{"formula": "Co4HfTaSi4", "sg": "Cmmm", "case": "at the lattice parameters of Co4HfZrSi4", "xc": "PBE", "average DOS within approximately ±0.2 eV of the Fermi level [states/eV per atom]": 0.563}